DFT results

## InP, magnesium–phosphorus defect pair (MgIn–PIn), charge -1, C1 symmetry
PBEsol at r2SCAN's lattice results
remark: further local modes may be missing
mean distance from P to 3 P neighbours (for the defect's P, 64-site cell, one k-point): 2.265 Å
mean distance from Mg to 3 P neighbours (for the defect's Mg, 64-site cell, one k-point): 2.534 Å